Calculated properties

r2SCAN-L run on Hf₅AgSn₃ [P6₃/mcm, no. 193], neutral Hf-on-Sn antisite defect, 36-atom cell, from the pure elements (remark: doubtful: it includes the strain energy of another functional's geometry) finished: energy of formation = 1.51 eV
rev-vdW-DF2 run on Au₃InSbBi [P2₁/m, no. 11], neutral vacant Bi site, 24-atom cell, from the pure elements (remark: doubtful: it includes the strain energy of another functional's geometry) finished: energy of formation = 0.28 eV
PET-OMat-S (machine-learned potential) run on Sr₂InTaO₆ [C2/m, no. 12], neutral vacant Sr site, 30-atom cell, from the pure elements finished: energy of formation = 8.51 eV
HSE06 run on Hf₄RhAu [P4/mmm, no. 123], neutral vacant Hf site (12-fold site), 24-atom cell, from the pure elements (remark: doubtful: it includes the strain energy of another functional's geometry) finished: energy of formation = 3.79 eV
r2SCAN run on Cd₃Hg₂ZnS₆ [P3m1, no. 156], neutral vacant Hg site (site 2 of 2), 48-atom cell, from the pure elements (remark: doubtful) finished: energy of formation = 2.59 eV
PBEsol run on PbAl₂ZrO₆ [R3, no. 146], neutral Zr-on-Pb antisite defect, 70-atom cell, from the pure elements finished: energy of formation = -1.27 eV
rev-vdW-DF2 run on CoGa2Al6 [P31m], neutral Ga vacancy, 54-atom cell, from the pure elements (remark: doubtful: it includes the strain energy of another functional's geometry) finished: energy of formation = 1.29 eV
r2SCAN run on Mg₂InGa [P4/mmm, no. 123], neutral vacant Ga site, 32-atom cell, from the pure elements finished: energy of formation = 0.66 eV